First-principles data

1. aqueous cleavage of the Ti-N bond of Ti(NH2)3-NHTi(NH2)3 (a cluster model of a nitrogen-rich nitride of Ti) by HF2⁻, extra explicit waters: 3, etchant: 1 M, path: new group binds to the metal first: r2SCAN-D4/SMD//B3LYP-D4 (remark: this method missed its lab check; the metal has fewer neighbors than in many solids, so may react far more easily than its film; the metal may hold too few waters; ωB97M-V's barriers on metals are below measured ones; forms with a further bridge, which can be much lower, were left out) Gibbs free energy barrier at 25 °C (largest rise from the reactants or any preceding minimum, including off-path minima) 43.6 kJ/mol, lg(k/s⁻¹) per bond from Eyring theory at 25 °C and c(etchant) = 1 mol/L 5.2